the 180° domain wall on (11-20) in wurtzite AgI, the armchair inversion boundary | DFT-PBEsol (remark: not checked against measurements) | domain wall formation energy (DWE): 28.1 mJ/m² | energy barrier for domain-wall motion by one step, per unit area: 45.1 mJ/m² | ΔP across the domain wall: 44.3 μC/cm²
amorphous Si3N4, surface groups: 4.3 NH2/nm² + 4.3 NH/nm², reaction [C5H7O2]* + Hf(NO3)4 → NO3* + [C5H7O2]Hf(NO3)3 at a full inhibitor layer of acetylacetone (enol) (bound by Hacac + NH2* → C5H7O2* + NH3; 3.4 per nm²), surface cell area 1.16 nm², p = 10 Pa | transition-state theory on HSE06-D3(BJ)//r2SCAN+rVV10 (remark: not checked against measurements; a higher saddle may lie on the way; from a constrained structure, not a true saddle; its edge-sharing tetrahedra may be unusually reactive; one patch of a glass that a learned potential made; the slab has a lower form; with estimated vibrations) | log10 of the net rate per site in s⁻¹ at 150 °C, ignoring competing reactions: -45.9 | log10 of the net rate per site in s⁻¹ at 250 °C, ignoring competing reactions: -37.3 | log10 of the net rate per site in s⁻¹ at 350 °C, ignoring competing reactions: -31.9
equilibrium [MoF3(H2O)3](aq) + F⁻(aq) ⇌ [MoF4(H2O)2]⁻(aq) + H2O | LC-ωPBE-D3(BJ)/SMD//B3LYP-D4 with no outer waters (remark: the same calculation in ωB97M-V/SMD missed its lab check; the method's mean absolute error on like measurements is 8.8 log units) | decadic logarithm of the complexation constant at 25 °C: 12.7
a-SiO2 slab with 4.1 surface OH per nm², reaction [C3H8Si]H* + RuO4 → [C3H8Si]ORuO2(OH)* at a full inhibitor layer of (dimethylamino)trimethylsilane (bound by SiMe3(NMe2) + H* → SiC3H9* + C2H7N; 2.8 per nm²), surface cell area 1.45 nm², p = 10 Pa | transition-state theory on optB88-vdW//r2SCAN+rVV10 (remark: not checked against measurements; an unconfirmed saddle; one patch of a glass that a learned potential made; the slab has a lower form; with estimated vibrations) | Arrhenius activation energy Ea with the adsorbed state as initial state, T = 250 °C: 1.10 eV | decadic logarithm of the rate coefficient in s⁻¹ for reaction out of the adsorbed state at 250 °C: 1.3 | log10(k_rev/s⁻¹) at 250 °C: 0.3 | log10 of the forward turnover frequency in s⁻¹ at 250 °C, neglecting the reverse reaction: -6.8
reaction Co(CH3CH(CH3)NCHCNCH(CH3)CH3)(iPr-dad)* → Co(iPr-dad)* + CH3CH(CH3)NCHCNCH(CH3)CH3* on Co/Si-terminated CoSi(100), iPr-dad: 1,4-diisopropyl-1,4-diazabutadiene | r2SCAN+rVV10//rev-vdW-DF2 (remark: this method puts whole depositions too far uphill; the energy of spin polarization is rev-vdW-DF2's; the slab's lower magnetic state isn't used) | ΔrE for separately adsorbed species: -0.77 eV
amorphous InGaZnO4 of low density (4.75 g/cm³), O atom (bonded to 1 In, 2 Ga and 1 Zn; 3.86 Å from the defect) at interstitial H (charge -1; as a hydroxyl; nearest metals Ga at 2.4 Å, In at 2.5 Å, In at 2.6 Å, In at 2.8 Å and Ga at 3.0 Å) | HSE06 on r2SCAN geometries (remark: such values missed their lab check; a learned potential made the glass; it may ionize in a larger cell; metals trap two of the electrons, and in HSE06 such forms are almost never as stable as charge +1; the sign means little, as η is near 1) | nuclear quadrupole coupling constant C_Q of ¹⁷O: -3.56 MHz
breaking of the Mo–O bond in the MoO3 model compound MoO2(OH)-OMoO2OH by ethanoic acid under aqueous conditions, with 3 extra explicit water molecules and 1 M etchant, route where the new group first attaches to the metal | ωB97M-V/SMD//B3LYP-D4 (remark: this method missed its lab check; in ωB97M-V/SMD it lies below a neighboring minimum, so is no barrier from that side; includes the metal's uptake of water; the metal may hold too few waters; forms with a further bridge, which can be much lower, were left out) | G(TS1) − G(separated reactants) for Mo–O bond formation with H transfer at 25 °C: 13.7 kJ mol⁻¹ | ΔG(TS4) vs. separated reactants (Mo–O cleavage, 25 °C): 31.7 kJ mol⁻¹
gaseous GeHF3, name: trifluorogermane | ωB97M-V without VV10//ωB97X-D3(BJ) (remark: not checked against measurements) | mean static electronic polarizability volume α′: 4.26 Å3
alpha-Al2O3, Ge_{Al}-Si_{Al} associate, charge -2, atom: O with 1 Si at 1.63 Å and 2 Al at 1.84 to 1.86 Å, 1.6 Å from the defect | DFT (r2SCAN) | ground-state Bader charge of O: -1.67 e | O Bader charge variation ΔQ with respect to the perfect lattice: 0.01 e
in-layer Pt interstitial defect in free-standing ML 1T-PtSe2 | rev-vdW-DF2 (remark: the same atoms are lower as another defect; not checked against measurements) | formation enthalpy of the neutral defect with respect to fcc Pt: 2.74 eV | zero-charge formation energy in Pt-rich growth conditions: 2.74 eV | zero-charge formation energy in Se-rich growth conditions: 3.62 eV
GeAsSe (Pnna), interstitial P, with the pure elements as reservoirs | hybrid DFT (HSE06) (remark: a lower state may be missing; the guest may have taken a host atom's site; not checked against measurements) | formation energy at the VBM for charge state +3: 0.37 eV | formation energy at the VBM for charge state +2: 0.59 eV
gas-phase oxidative addition Ru(cod)(CO)2 + H2 → RuH2(cod)(CO)2, cod: 1,5-cyclooctadiene | transition-state theory with Eckart tunneling on ωB97M-V//ωB97X-D3(BJ) (remark: this method missed its lab check on rates; in ωB97M-V at 300 °C it's limited by collisions, so only an upper bound; overstated, as the saddle lies below the reactants; may be far slower at low pressure) | log₁₀ of the rate coefficient in cm³ molecule⁻¹ s⁻¹ at 100 °C in the high-pressure limit: -8.8 | log₁₀ of the rate coefficient in cm³ molecule⁻¹ s⁻¹ at 200 °C in the high-pressure limit: -8.8 | log₁₀ of the rate coefficient in cm³ molecule⁻¹ s⁻¹ at 300 °C in the high-pressure limit: -8.7 | log₁₀ of the rate coefficient in cm³ molecule⁻¹ s⁻¹ at 400 °C in the high-pressure limit: -8.7